Q: What does DFT-r2SCAN give for Sr$_2$MnN$_3$ (Cmce)?
A: The shortest Mn–N distance is 1.74 Å and the shortest Sr–N distance is 2.59 Å.

Q: What does DFT-r2SCAN give for NiSiP$_2$ (P-4m2)?
A: The shortest Ni–P distance is 2.19 Å and the shortest Si–P distance is 2.25 Å.

Task: estimate the r2SCAN+rVV10 result for C$_{22}$H$_{14}$Br$_2$F$_4$N$_6$O$_2$Zn (C2).
Answer: shortest Zn–Br distance 2.33 Å

Task: estimate the DFT-r2SCAN result for LaRhAl4Ge2 (P4/mmm).
Answer: shortest Ge–Ge bond length 2.43 Å, shortest Rh–Al distance 2.52 Å and shortest La–Ge distance 3.26 Å

Q: What does DFT-r2SCAN give for La$_2$TiN$_3$H (Immm)?
A: The shortest Ti–H distance is 1.86 Å, the shortest Ti–N distance is 1.99 Å and the shortest La–N distance is 2.49 Å.

Task: estimate the DFT-r2SCAN result for PdAu$_3$Sn$_4$ (P2/c).
Answer: shortest Pd–Sn distance 2.75 Å and shortest Au–Sn distance 2.80 Å

Q: What does DFT-r2SCAN give for Ba$_2$SrGe$_2$ (C2/c)?
A: The shortest Ge–Ge bond length is 2.60 Å, the shortest Sr–Ge distance is 3.15 Å and the shortest Ba–Ge distance is 3.35 Å.

Task: estimate the r2SCAN+rVV10 result for CsMn$_4$S$_8$ (R-3m).
Answer: shortest Mn–S distance 2.34 Å and shortest Cs–S distance 3.51 Å

Q: What does DFT-r2SCAN give for Ta$_3$NbSn (C2/c)?
A: The shortest Ta–Nb distance is 2.64 Å and the shortest Nb–Sn distance is 2.94 Å.

Task: estimate the DFT-r2SCAN result for CaMg$_4$Cu$_2$ (P4$_2$/mnm).
Answer: shortest Mg–Cu distance 2.70 Å and shortest Ca–Cu distance 3.24 Å

Task: estimate the DFT-r2SCAN result for IrN2 (P21/c).
Answer: shortest N–N bond length 1.43 Å and shortest Ir–N distance 2.03 Å

Q: What does r2SCAN+rVV10 give for Ag$_2$NbF$_8$ (C2/m)?
A: The shortest Nb–F distance is 1.90 Å and the shortest Ag–F distance is 2.22 Å.